Simulation summary

HSE06 gives the Zr_Ga–Li_Ga complex in beta-gallia in C2/m, no. 12 (charge +1, spin 1, on the Ga site with 4 O at a mean 1.84 Å and the Ga site with 6 O at a mean 2.00 Å, about C1 symmetry, nucleus: Ga with 6 O at 1.92 to 2.09 Å, 2.02 Å from the atom with the most spin) (remark: the isotropic part lacks core polarization) a principal ⁶⁹Ga hyperfine value (smallest in size) of -31.7 MHz, a principal ⁶⁹Ga hyperfine value (middle in size) of -31.8 MHz and a principal ⁶⁹Ga hyperfine value (largest in size) of -32.6 MHz.
HSE06 gives Fe on Ga's site next to In on Ga's site in wurtzite GaN in P63mc (charge +1, spin 2, about Cs symmetry, nucleus: Ga with 4 N at 1.93 to 1.99 Å, 3.24 Å from the atom with the most spin, mean of 2 alike) (remark: the isotropic part lacks core polarization) a principal ⁶⁹Ga hyperfine value (smallest in size) of 11.7 MHz, a principal ⁶⁹Ga hyperfine value (middle in size) of 12.4 MHz and a principal ⁶⁹Ga hyperfine value (largest in size) of 14.8 MHz.